According to rev-vdW-DF2, a free-standing 2D crystal of GaInSe2 in C2/m (2-layer stack) has a m_e* of 0.14 m_0.

At the MS1 level, MgBeCd2Te4 in Cm shows a m_e* of 0.13 m_0.

At the DFT-PBEsol level, Cr2SrKRbO8 in R3m shows a m_e* of 2.70 m_0.

According to DFT-r2SCAN, Zn6Se5Te in P31m has a m_e* of 0.13 m_0.

At the r2SCAN+rVV10 level, wolframite-type TaGaO4 shows a m_e* of 0.92 m_0.

According to HISS, Ga2BP3 in Cm has a m_e* of 0.30 m_0.

According to GAM, Zr4Rh4SbAs3 in P-43m has a m_e* of 0.39 m_0.

At the r2SCAN+rVV10 level, a free-standing 2D crystal of Te2As2S in R-3m (1-layer) shows a m_e* of 0.10 m_0.